LAK on r2SCAN geometries run on low-density a-InGaZnO4 (ρ = 4.75 g/cm³), Ga atom (bonded to 4 O at 1.81 to 1.89 Å) (the 2nd highest in coupling of 4 such), defect-free, quenched sample 8 (remark: such values missed their lab check; a learned potential made the glass) finished: gallium-71 quadrupolar coupling C_Q = 13.5 MHz
HSE06 run on cubic Y2O3 in Ia-3, F on O's site next to F on O's site, in its lowest form at each charge (remark: not checked against measurements) finished: relaxation volume at charge -1, Fermi level at the top of the valence band = 10.5 Å^3, defect relaxation volume in charge state -1 at EF = E_CBM = 5.8 Å^3
r2SCAN on r2SCAN+rVV10 geometries run on Ru(0001), with a quarter layer of O in hcp hollows (2×2), C atom (bonded to 3 H and Pt; one of 2 alike) of intact adsorbed Pt(MeCp)Me3, coverage 0.99 per nm² (remark: partly dissociated, with a bond stretched by over 18%) finished: ground-state Bader charge of C = -0.06 e, QTAIM charge of C in the presence of the core hole, including the hole's charge = -1.03 e, core-hole-induced increase in the adsorbate's Bader electron count (overestimates CT) = 0.76, CLS_max − CLS_min for C 1s over like atoms (initial state) = 0.16 eV
r2SCAN+rVV10 run on a-SiO2 surface at a coverage of 4.1 F nm⁻², etch step (*O)SiF3 + CHF3(g) → *OCHF2 + SiF4(g) (CHF3 breaking the last Si-O back bond; once the site has reacted with 1 HF), at the Si that starts bonded to F at 1.56, F at 1.57, F at 1.57 and O at 1.61 Å, whose 1.61 Å bond breaks, 1.45 nm² cell (remark: one patch of a glass that a learned potential made; one site of one small amorphous model; the surface is metastable, as it has a lower form) finished: change in surface-normal dipole per cell at the TS vs. the pre-reaction surface (outward positive) = 0.11 e Å, change in perpendicular dipole moment per cell from the starting surface to the end of the step (positive towards the vacuum, any evolved gas removed) = -0.08 e Å
PBEsol run on La,Ta-codoped polar orthorhombic ZrO2 (Pca2₁) with 3.12% La and 3.12% Ta on the cation sites, stress-free, one quasi-random Zr30LaTaO64 cell, uniform polarization reversal with the polar and spacer layers swapping roles (remark: the same calculation in r2SCAN+rVV10 missed its lab check; the saddle didn't fully converge; another path to the same state is lower; real films switch at far lower fields) finished: homogeneous-switching coercive field from the path's steepest slope, forward = 13.5 MV/cm, intrinsic coercive field for backward switching, from the steepest slope of the energy path = 13.8 MV/cm
rev-vdW-DF2 run on reaction Si2H6* → SiH3SiH2* + H* on Si-terminated CoSi2(111) precovered with 3.6 CO per nm², 1.12 nm² cell (remark: this method missed its lab check on clean surfaces' barriers; the clean surface's value is doubtful; it binds differently on the clean surface) finished: ΔETS relative to the clean surface (gas-phase reference for both) = 0.70 eV
r2SCAN+rVV10//rev-vdW-DF2 run on N2H4 on Mo(110) in the presence of preadsorbed Cp (1.7 × 10¹⁴ cm⁻²), 1.75 nm² cell (remark: the same calculation in rev-vdW-DF2 missed its lab check on clean surfaces) finished: binding energy to the surface (negative if bound) = -1.54 eV
DD-r2SCAN run on monoclinic HfO2, substitutional Rh on the Hf site, net spin 0 μB at charge -1 and 1 μB at charge -2 (remark: such values missed their lab check) finished: vertical photoluminescence energy for electron capture at charge -1 = 0.73 eV, vertical absorption energy for exciting an electron from the defect at charge -2 to the conduction band = 3.53 eV
HSE06 ΔSCF run on Si(001) channel with Al-doped HfO2/SiO2 as gate dielectric, Si atom (bonded to 1 H at 1.48 Å and 3 Si at 2.33 to 2.38 Å; 0.6 Å into the Si from the Si/SiO2 interface at the channel's lower face) in a stack (remark: atoms' shifts narrowly missed their lab check; one small model of the interface; the frozen core made Si's shifts 12% too large in test molecules) finished: Si 2p BE shift (reference: mean Si⁰ peak position inside the Si layer) = -0.06 eV
rev-vdW-DF2//r2SCAN+rVV10 run on fluorinated alpha-Al2O3(0001), 15.3 F/nm², ligand transfer F* + SiHCl(CH3)2 → H* + SiFCl(CH3)2, which hands H to a top Al atom (originally bonded to 3 O and 3 F), 1.37 nm² cell (remark: not checked against measurements) finished: E_ads before reaction (negative = bound) = -0.25 eV, reaction energy ΔE = E(separated products) − E(separated reactants) = 0.62 eV, reaction energy with products still adsorbed, relative to the separated reactants = 0.32 eV, desorption energy of the gaseous reaction product = 0.30 eV
r2SCAN+rVV10 run on Co(CO)3(NO) on Si(100)-(2×1) with each dimer atom capped by a single H, coverage 0.85 per nm², intact (remark: at best metastable, as a reacted form is lower in r2SCAN+rVV10) finished: net QTAIM charge of the adsorbate = -0.04 e, adsorbate-induced shift of the vacuum level = -0.13 eV
rev-vdW-DF2 run on bare β-Si3N4(0001), band of the rock of CH3 bonded to N (mixed with the rock of CH3 bonded to C; twist of CH2 bonded to C and N; the highest in wavenumber of 3 such; one mode per cell) at the reacting site after the step Hf(NEtMe)4 → Hf(NEtMe)3* + NEtMe*, 1.5 nm² cell (remark: not checked against measurements; the product may have lower forms) finished: IR band intensity per simulation cell (electric field along the surface normal) = 2.4 km/mol
HSE06 run on Ta,N-codoped polar orthorhombic HfO2 (Pca2₁) with Ta on 3.12% of cation sites and N on 1.56% of anion sites, stress-free, one quasi-random Hf31TaO63N cell, single domain, axis 1 the long one and 3 along the polarization as counted from fluorite (remark: not checked against measurements) finished: piezoelectric tensor element e33 = -1.28 C/m², piezoelectric tensor element e31 = -2.01 C/m², piezoelectric tensor element e32 = -1.47 C/m², piezoelectric tensor element e15 = -0.34 C/m², piezoelectric tensor element e24 = 0.57 C/m²
RPBE ΔSCF on r2SCAN+rVV10 geometries run on bare, unpassivated (100) TiN, surface Ti atom (bonded to 5 N, and to O of the adsorbate; 0.1 Å above the adsorbate-free surface's top heavy atom; one of 2 alike) beside intact adsorbed MoO2Cl2, coverage 0.86 per nm² (remark: its lab check passed, but had no case like this; its calibration, in a metal, may not carry over) finished: binding energy of the Ti 2p3/2 photoemission line (zero at the Fermi level, calibrated using one measured line) = 455.13 eV